r2SCAN run on TaRhNiTe2 (Pnma) finished: cell volume per atom = 21 Å³/atom
r2SCAN run on Rb2Ba22Si8O39 (P2/m) finished: cell volume per atom = 17 Å³/atom
r2SCAN run on Ni2TiGe (Fm-3m) finished: cell volume per atom = 12 Å³/atom
r2SCAN run on WSi (Pnma) finished: cell volume per atom = 15 Å³/atom
r2SCAN run on Bi2Sr4O (I4/mmm) finished: cell volume per atom = 32 Å³/atom
r2SCAN run on Sn3Mn4 (Pnma) finished: cell volume per atom = 20 Å³/atom
r2SCAN run on Al6InAg24GdF48 (P1) finished: cell volume per atom = 13 Å³/atom
r2SCAN run on Zr3Y4O12 (P-1) finished: cell volume per atom = 13 Å³/atom